Calculated properties

We ran LAK on alpha-MnMoO<sub>4</sub> [C2/m] and found that its μ<sub>spin</sub>(Mn) is 4.13 Bohr magnetons.